First-principles data

r2SCAN+rVV10 gives V_O defect in the interface region of a-HfO2 on a-SiO2 (1.5 Å into the amorphous SiO2 from interface 1, total charge 0, reaction: the O vacancy + H2 → 2 H on its cations) (remark: one path at one site in one model; the H2 is bound to the site; not checked against measurements) an energy of the initial state relative to the neutral site alone and H2 in the gas of -0.07 eV, an energy of the transition state relative to the neutral site alone and H2 in the gas of 0.06 eV and an energy of the final state relative to the neutral site alone and H2 in the gas of -0.75 eV. DFT-r2SCAN predicts that an O vacancy near the interface of amorphous SiO2 on amorphous InGaZnO4 (model 2) (0.5 Å into the amorphous InGaZnO4 from interface 2, total charge 0, reaction: among the atoms of the O vacancy + H2, a step that breaks In-Si, Zn-O and H-H and forms In-O, In-O, In-O, In-H, Zn-O, Zn-O and Si-H) (remark: one path at one site in one model; not checked against measurements) has an energy of the initial state relative to the neutral site alone and H2 in the gas of 0.35 eV and an energy of the final state relative to the neutral site alone and H2 in the gas of -0.65 eV.